Simulation summary

| compound | symmetry | system | functional | result |
|---|---|---|---|---|
| ScSbTe₃ | Pnma, No. 62 | Sn_{Sc} center | the study of a defect in HSE06 (with r2SCAN's lattice and size correction) | defect's acceptor level by HSE06, above the valence-band top 0.53 eV; defect's deepest level by HSE06, from the nearer band edge 0.53 eV; Sn's donor level below the conduction-band bottom, by HSE06 0.81 eV |
| ordered Cd₀.₂Zn₀.₈Te₀.₈S₀.₂ | Imm2, No. 44 | In_{Zn} center | the study of a defect in HSE06 (with r2SCAN+rVV10's lattice and size correction) | defect's acceptor level by HSE06, above the valence-band top 1.95 eV; defect's deepest level by HSE06, from the nearer band edge 0.09 eV; In's donor level below the conduction-band bottom, by HSE06 0.09 eV |
| Zn2I2BrCl | Cmc21 | Cr on Zn's site | the study of a defect in HSE06 (with r2SCAN+rVV10's lattice and size correction) | defect's acceptor level by HSE06, above the valence-band top 2.33 eV; defect's deepest level by HSE06, from the nearer band edge 0.79 eV |